Computed values

HfO2 (Pca21), N on O's site next to interstitial H, charge 0, at a 3-fold site of O, C1 symmetry; HSE06 at r2SCAN's lattice; H···A distance (A = nearest acceptor faced by the defect H, here O): 2.092 angstrom; N–H bond length at the defect: 1.019 angstrom
alpha-aluminum oxide (R-3c, #167), (H(i) + Zn(Al)) complex, charge 0, C1 symmetry, atom: the defect's H, with 1 O as neighbours; r²SCAN; H···O distance to the nearest acceptor that the O–H bond points toward: 1.75 angstrom; donor–acceptor distance d(O···O) for the closest acceptor faced by O–H: 2.71 angstrom; angle at H between the donor O and the nearest acceptor (O) that the O-H group faces: 163 °
tetragonal HfSiO4 (hafnium orthosilicate) (I41/amd, #141), (H(i) + V(Hf)) complex, charge -1, C1 symmetry, atom: the defect's H, with 1 O as neighbours; r²SCAN (remark: further local modes may be missing); H···O distance to the nearest acceptor that the O–H bond points toward: 2.1 angstrom; donor–acceptor distance d(O···O) for the closest acceptor faced by O–H: 2.88 angstrom; angle at H between the donor O and the nearest acceptor (O) that the O-H group faces: 136 °
alpha-quartz silicon dioxide (P3221, #154), (H(i) + V(Si)) complex, charge -3, C1 symmetry, atom: the defect's H, with 1 O as neighbours; r²SCAN (remark: may depend on the cell's size and k-points); H···O distance to the nearest acceptor that the O–H bond points toward: 1.44 angstrom; donor–acceptor distance d(O···O) for the closest acceptor faced by O–H: 2.48 angstrom; angle at H between the donor O and the nearest acceptor (O) that the O-H group faces: 169 °
monoclinic gallium(III) oxide, (H(i) + V(Ga)) complex, charge -1, at a 4-fold site of Ga, Cs symmetry, atom: the defect's H, with 1 O as neighbours; r²SCAN; H···O distance to the nearest acceptor that the O–H bond points toward: 2.16 angstrom; donor–acceptor distance d(O···O) for the closest acceptor faced by O–H: 2.98 angstrom; angle at H between the donor O and the nearest acceptor (O) that the O-H group faces: 140 °
hexagonal lanthana, (H(i) + N(O)) complex, charge 0, at a 6-fold site of O, C3v symmetry; PBEsol at r2SCAN's lattice; H···A distance (A = nearest acceptor faced by the defect H, here O): 2.555 angstrom; N–H bond length at the defect: 1.036 angstrom
wurtzite ZnO (P63mc), N on O's site next to interstitial H, charge 0, Cs symmetry; HSE06 at r2SCAN's lattice; H···A distance (A = nearest acceptor faced by the defect H, here O): 2.325 angstrom; N–H bond length at the defect: 1.026 angstrom